First-principles data

rev-vdW-DF2 gives the band of the symmetric C-H stretch of CH3 bonded to three Ru (3 modes per cell) at the reacting site after the step AlMe2* → AlMe* + Me* (earlier: AlMe3 monomer dissociates at its bond to Me) on clean Ru(0001) surface (supercell cross-section 1.0 nm²) (remark: not checked against measurements; one Me had left the Al atom beforehand, which the equation doesn't show; the product may have lower forms) an out-of-plane IR intensity per cell of 1.4 km/mol. LDA predicts that a perovskite superlattice with BaTiO$_3$ and BaZrO$_3$ layered parallel to the (001) plane (2 and 2 cation planes in turn, stress-free, space group Pnc2, pseudocubic axes a ≤ b) (remark: the same calculation in r2SCAN+rVV10 missed its lab check; the cell is polar, so this may be a frozen ferroelectric's response) has an ω$_{soft}$ (E ∥ a) of 134 cm-1, a soft TO mode frequency for E ∥ b of 134 cm-1, a frequency of the c-polarised soft phonon of 148 cm-1, a soft-mode share of the a-axis lattice permittivity of 0.12, a soft-mode share of the b-axis lattice permittivity of 0.12 and a proportion of the ionic dielectric response along c arising from the soft phonon of 0.28.